DFT results

Br6Cu2Te (R-3, #148) by r²SCAN+rVV10 -> effective mass of conduction electrons within the a–b plane 0.61 mₑ, c-axis electron effective mass 7.0 mₑ
Li2O3Te (C2/c, #15) by r²SCAN+rVV10 -> electron effective mass m_e* along the a direction 1.4 mₑ, m_e*[010] 1.4 mₑ
C12H16INO2S (P21, #4) by r²SCAN+rVV10 -> electron effective mass m_e* along the a direction 2.1 mₑ, m_e*[010] 2.7 mₑ
C8H6AgNO2 (P21/c, #14) by r²SCAN+rVV10 -> m_e*[010] 3.7 mₑ, electron m* at 16° relative to [101] 5.7 mₑ, electron m* at 6° relative to [10−1] 14 mₑ